r2SCAN meta-GGA run on ZrTiMoCu (F-43m), Mn substitutional on Ti (Mn_{Ti}), 1 in every 8 substituted (remark: doubtful) finished: energy of substitution = 0.7 eV
r2SCAN meta-GGA run on RbKC2 (Pnma), (010) surface, 8.6 Å film finished: γ_surf = 0.3 J/m2
r2SCAN meta-GGA run on YZrBi (P4/nmm), (100)-oriented surface, 10.8 Å slab finished: ⟨dNN⟩ = 3.117 Å, film thickness measured between the outermost atomic centers = 9.050 Å, min. internuclear distance = 3.048 Å
GGA-PBEsol run on Cs2GeSeTe (P2_1/m), (010)-oriented surface, 8.8 Å slab finished: calculated minimum direct band gap = 1.000 eV